DFT results

At the DFT (r2SCAN) level, TiCuSiAs (P4/nmm) shows an E<sub>f</sub> of -0.51 eV atom⁻¹.
At the DFT (r2SCAN) level, BaPtCuGa<sub>5</sub> (#44) shows a nearest-neighbour bond length d(Cu–Ga) of 2.32 Å, a nearest-neighbour bond length d(Pt–Ga) of 2.42 Å and a nearest-neighbour bond length d(Ba–Cu) of 3.38 Å.
At the DFT (r2SCAN) level, La3Pd4Sn7 (C2/m) shows a calculated E<sub>g</sub>^SOC of 0.00 eV.
According to DFT (r2SCAN), MgZr<sub>3</sub>Al (#63) has an interband ε<sub>2</sub> at 3 eV of 15 and an interband ε<sub>2</sub> at 5 eV of 6.9.
According to DFT (r2SCAN), BaCdP<sub>4</sub>O<sub>12</sub> (#14) has an electron DOS mass m<sub>de</sub> of 0.56 m_e, an effective density of states for electrons at T = 300 K of 1.1e+19 cm⁻³, an energy separation between the two lowest conduction bands of 0.48 eV, a valence band DOS mass of 20 m_e, a N<sub>v</sub> at 300 K of 2.2e+21 cm⁻³ and an energy separation between the two highest valence bands of 0.00 eV.
At the DFT (r2SCAN) level, Ta<sub>2</sub>WRu<sub>5</sub>B<sub>2</sub> (#127) shows a Fermi-level density of states g(E<sub>F</sub>) in the presence of SOC of 0.23 per eV per atom and a cohesive energy with SOC of 7.00 eV atom⁻¹.
According to r2SCAN shifted to the HSE06 gap, K<sub>2</sub>GeF<sub>8</sub> (#12) has a refractive index for 589 nm light polarised parallel to the b-axis of 1.35, a 589 nm refractive index for polarization 7° off the c-axis of 1.35 and a refractive index nearly perpendicular to (100) at a wavelength of 589 nm of 1.48.
At the DFT (r2SCAN) level, CsLiAm2O4 (Cmcm) shows a saturation magnetization of 1.07 T and a DOS spin polarization at E<sub>F</sub> of 100 %.
At the r2SCAN+rVV10 level, Tl3BiSb2Te6 (C2/m) shows an E<sub>f</sub> of -0.28 eV atom⁻¹.
According to DFT (r2SCAN), SrAcTcN<sub>4</sub> (#11) has an average volume per atom of 18.1 Å³ per atom.
At the r2SCAN+U+rVV10 level, CuRe<sub>2</sub>(NH<sub>3</sub>)<sub>4</sub>O<sub>8</sub> (#2) shows a width of the fully spin-polarized energy window below the VBM of 0.99 eV and an onset of opposite-spin states above the bottom of the conduction band of 0.52 eV.
According to DFT (r2SCAN), Li<sub>7</sub>PaSe<sub>6</sub> (#146) has an energy above hull (E<sub>hull</sub>) of 19 meV atom⁻¹, a cohesive energy of the solid of 3.79 eV atom⁻¹, a density of 4.14 g/cm³ and a formation energy per atom including spin-orbit coupling of -1.468 eV atom⁻¹.